Computed values

Calculations on a (110)-oriented surface of ZrTiN2 [P4/mmm] (6.6-Å-thick slab) with GGA-PBEsol yield a surface energy of 1.46 J/m2.
With GGA-PBEsol, we obtain for a (110)-oriented surface of full-Heusler LiPd2Ge (4.2-Å-thick slab) a mean distance to the nearest neighbour of 2.591 Å, a distance between the film's outermost nuclei of 3.197 Å and a shortest distance between two atoms of 2.527 Å.
With GLLB-SC, we obtain for Ge2SSe [P21/m] a mean electron effective mass of 0.28 m_e.
Calculations on the point defect Sn(Sb) in pyrochlore AgSbO3 (site fraction 1/8) with r²SCAN yield a substitution energy of 1.05 eV.
Calculations on the point defect Si(Ga) in InGaAlBSb4 [Cm] (site fraction 1/4) with r²SCAN yield a lattice constant a of 15.92 Å, a lattice constant b of 4.248 Å, a lattice constant c of 7.398 Å, a mean distance from the doped site to its 4 nearest neighbours of 2.664 Å and a change in volume per atom of 0.062 %.
Calculations on a sheet of Hf2As2BrI [Pmm2] (1 layer) with PBE+D3(BJ) yield a mean distance to the nearest neighbour of 2.705 Å, a height between the outermost atoms of 5.995 Å, a lattice constant a of 3.808 Å and a lattice constant b of 5.274 Å.
Calculations on Al2ScGaO6 [Cm] with BLYP yield a mean electron effective mass of 0.38 m_e.
Calculations on barite-type KO4Cl with PBE0@PBE yield a calculated smallest direct gap of 8.432 eV. In the lab, it shows a band gap of 6.0 eV (approximate value).